Simulation summary

[optB88-vdW on rev-vdW-DF2 geometries] dimerized Si(100)-(2×1) with each dimer atom's dangling bond saturated by one H, ordered monolayer of the alkene C13H26 (Si-H* + R-CH=CH2 → Si-CH2CH2R*, R = undecyl), surface density 3.38 molecules per nm², 2 in each cell (remark: this kind of calculation missed its lab check; such changes were mostly too negative): work function shift relative to the uncoated surface, from the vacuum potential step in the absence of band bending = -0.62 eV
[one-shot HSE06 on r2SCAN+rVV10 orbitals and geometries] unsupported (110) nanosheet comprising 8 cationic layers of m-ZrO2 (P21/c), in-plane lattice constants optimized, areas taken before relaxation, unpassivated (remark: not checked against measurements; the k-mesh can miss a band edge): ionisation energy (mean of both faces) = 6.94 eV, electron affinity χ (two-surface average) = 1.51 eV, theoretical band gap E_g (counting any surface states) = 5.43 eV